First-principles data

| formula | space group | theory | V/N [Å³ per atom] |
|---|---|---|---|
| LuBaTe2F | No. 123 | PET-MAD-S 1.6 (machine-learned potential) | 30 |